Computed values

HSE06 on r2SCAN geometries gives a Ga atom (bonded to 4 O; 3.01 Å from the defect) at an O vacancy (charge +2; the missing O was bonded to 1 In and 2 Ga; nearest metals In at 2.0 Å, Ga at 2.7 Å, Ga at 3.0 Å, Ga at 3.2 Å and Ga at 3.7 Å) in a-InGaZnO$_4$ at a low density of 4.75 g/cm³ (remark: such values missed their lab check; a learned potential made the glass; includes a lasting rearrangement of the glass) a ⁷¹Ga C_Q of 29.0 MHz.